First-principles data

formula	system	functional	remark	result
Si–O bond-breaking reaction of SiH(SiH3)2-OH (a cluster representing silicon) with HF in water	3 extra explicit H2O, [etchant] = 1 M, associative pathway	ωB97M-V/SMD//B3LYP-D4	this method missed its lab check	Gibbs free energy barrier at 25 °C (largest rise from the reactants or any preceding minimum) 59.3 kJ mol⁻¹; common logarithm of the transition-state theory (TST) rate per bond per second in 1 molar etchant at 25 °C 2.4; base-10 logarithm of the second-order rate constant per bond in L/(mol·s) from the Eyring equation at 25 °C and infinite dilution 2.4
amorphous indium gallium zinc oxide with an atomic ratio of In:Ga:Zn = 2:2:1	O atom (bonded to 2 In, 1 Ga and 1 Zn at 2.03 to 2.13 Å), defect-free, melt-quenched sample 6	r²SCAN	such values missed their lab check; a learned potential made the glass; the sign means little, as η is near 1	C_Q(¹⁷O) -2.45 MHz; quadrupolar asymmetry parameter ηQ 0.91
dissociation step AlH(N(CH3)3)(ad) → AlH(ad) + N(CH3)3(ad) on the Ir(111) slab	-	rev-vdW-DF2	this method missed its lab check; a bond is so stretched that an adsorbate may be little more than its pieces; the barrier may be far too high, as the path may not begin at the reactant's lowest pose	forward barrier Ea,fwd, referenced to the adsorbed reactant 1.39 eV
bare RuAl(110)	C atom (bonded to O and Mo, and to 2 Ru and Al of the surface; one of 2 alike) of intact adsorbed Mo(CO)6, coverage 1.00 per nm²	PBEsol ΔSCF on r²SCAN+rVV10 geometries	not checked against measurements; at best metastable, as a reacted form is lower	C 1s core-level shift (work function of the adsorbate-free surface added) with respect to C bound to O and Mo in gaseous molybdenum hexacarbonyl -3.18 eV